1. Ba$_8$Zn$_9$Al$_2$Si$_{35}$ [R3]: r2SCAN bulk modulus B$_0$ 70 GPa
2. Li$_2$Sc$_3$Zr$_5$N$_9$ [Pm]: r2SCAN mass density 5.24 g/cm3, energy above the lowest-energy combination of other phases 96 meV per atom, E$_{coh}$ 6.35 eV per atom, density of states at the Fermi energy 0.24 per eV per atom